First-principles data

Formula & Case & Theory & Remark & ΔE(TS2, Sn–O cleavage) relative to separated reactants [kJ mol⁻¹] \\
\hline
F⁻ attack on a Sn(OH)3-OSn(OH)3 cluster representing SnO2 with Sn–O bond rupture in aqueous medium & 6 additional explicit water molecules, 1 M etchant, pathway in which the metal first binds the incoming group & ωB97M-V/SMD//B3LYP-D4 & this method missed its lab check; no saddle was found, so a constrained structure stands in for it; includes the metal's uptake of water; the metal may hold too few waters; forms with a further bridge, which can be much lower, were left out & -173.3 \\
aqueous cleavage of the Sn-O bond of Sn(CH3)2(OH)-OSn(OH)2CH3 (a cluster model of a tin-oxo resist) by H2O2 (keeping its O-O bond) & 3 additional explicit water molecules, 1 M etchant, pathway in which the metal first binds the incoming group & ωB97M-V/SMD//B3LYP-D4 & this method missed its lab check; no saddle was found, so a constrained structure stands in for it; includes the metal's uptake of water; the metal may hold too few waters; forms with a further bridge, which can be much lower, were left out & -55.7 \\